DFT results

compound  space group  functional  remark  result  observed
RbHgBi  No. 194  r²SCAN  -  atomic volume 39.9 Å³/atom  -
cubic Rb2Te  -  r2SCAN+rVV10  -  net magnetization 0.00 μB/atom  -
sulvanite Cu3VS4  No. 215  r2SCAN, on the structure from r2SCAN+rVV10, of the electrons alone, at long wavelengths  -  r2SCAN refractive index 2.645; optical birefringence from the r2SCAN functional 0.000  -
Ca2MgSi2O7  No. 2  r²SCAN  -  density ρ 3.18 g/cm3; signed distance to the hull of all other phases (positive above) 60 meV atom⁻¹; cohesive energy 6.11 eV atom⁻¹  Ca2MgSi2O7 (akermanite, P-421m): density = 2.94 g/cm³ (from specific gravity)
Ba3Mn9Sb2As6  No. 119  r2SCAN+rVV10  -  calculated bandgap energy 0.45 eV  -
Th3HgN  Pm-3m  r²SCAN  -  bulk modulus B_0 101 GPa  -
Tm4Y2S9  No. 2  r²SCAN  4f moments left out  net magnetization 0.00 μB/atom  -
Cs4Be2TeS3  No. 26  HSEsol  -  enthalpy of formation -1.18 eV atom⁻¹  -
Co3ZnH  No. 221  r²SCAN  -  density ρ 8.62 g/cm3; signed distance to the hull of all other phases (positive above) 99 meV atom⁻¹; cohesive energy 3.51 eV atom⁻¹; electronic DOS g(E_F) 0.91 per eV per atom  -
Nd2Ru3Si3  P4/nmm  r²SCAN  -  density ρ 7.59 g/cm3; signed distance to the hull of all other phases (positive above) 1 meV atom⁻¹; electronic DOS g(E_F) 0.56 per eV per atom  -
cubic PbVO3  No. 221  GGA-PBE  -  bulk modulus B_0 179 GPa  -
CaNi2O4  No. 88  r2SCAN+U  -  calculated bandgap energy 1.12 eV  -